- ZnGaInO<sub>4</sub> (P2/m, No. 10), (V<sub>Ga</sub>–W<sub>In</sub>) defect complex, Ga and Zn ordered in rows, charge +2, spin 1, on the In site with 6 O at a mean 2.19 Å, about C1 symmetry, nucleus: Ga with 5 O at 1.86 to 2.17 Å, 4.01 Å from the atom with the most spin: r2SCAN on HSE06 geometries (remark: the isotropic part lacks core polarization; in a test radical the isotropic part was over 25% off the all-electron value) ⁶⁹Ga isotropic hyperfine coupling -45.2 MHz, anisotropic part (A∥ − a<sub>iso</sub>)/2 of the ⁶⁹Ga hyperfine interaction -0.55 MHz
- GaN, (V<sub>Ga</sub>–Al<sub>Ga</sub>) defect complex, charge -1, spin 1, about C1 symmetry, nucleus: Ga with 4 N at 1.92 to 1.95 Å, 1.93 Å from the atom with the most spin: PBEsol on HSE06 geometries (remark: the isotropic part lacks core polarization) ⁶⁹Ga isotropic hyperfine coupling -38.7 MHz, anisotropic part (A∥ − a<sub>iso</sub>)/2 of the ⁶⁹Ga hyperfine interaction 1.62 MHz
- β-Ga2O3 (C2/m), Si on Ga's site next to interstitial O, charge 0, spin 1/2, on the Ga site with 4 O at a mean 1.84 Å, about C1 symmetry, nucleus: Ga with 6 O at 1.92 to 2.09 Å, 3.38 Å from the atom with the most spin: hybrid DFT (HSE06) (remark: this charge is never the stable one; the isotropic part lacks core polarization) ⁶⁹Ga isotropic hyperfine coupling -23.4 MHz, anisotropic part (A∥ − a<sub>iso</sub>)/2 of the ⁶⁹Ga hyperfine interaction 0.90 MHz